First-principles data

formula & space group & system & method & result \\
\hline
LaMn₂Ge₂ (lanthanum manganese germanide) & I4/mmm & (101) surface plane, film thickness 3.8 Å & GGA-PBE & nearest-neighbor distance averaged over all atoms 2.561 Å; extent of the slab's atomic coordinates along the surface normal 2.878 Å; shortest interatomic distance 2.422 Å \\
ordered NbSe₁.₂₅S₀.₇₅ & - & 2D sheet & GGA-PBEsol & nearest-neighbor distance averaged over all atoms 2.502 Å; vertical height h between the lowest and highest atoms 3.471 Å; lattice parameter along the a axis 6.760 Å; unit cell dimension b 11.68 Å; mean separation ⟨d⟩ between sulfur and its 3 closest neighbors 2.443 Å; mean separation ⟨d⟩ between selenium and its 3 closest neighbors 2.596 Å \\